Calculated properties

Crystal & Symmetry & Method & Bandgap calculated with the HSE06 hybrid functional [eV] \\
\hline
FeAgK₂I₆ & P2₁/c & hybrid DFT (HSE06) & 1.34 \\